Computed values

According to GFN1-xTB (tight binding), NbTiS₄ (space group P-6m2, No. 187) (remark: doubtful: it relaxed to a cell whose proportions differ from the given one's by over 8%) has a N(E) within ~0.4 eV of EF of 0.907 states/eV per atom.
According to GFN1-xTB (tight binding), MgZnGa₄O₈ (space group F-43m, No. 216) has a bulk modulus B0 of 96 GPa.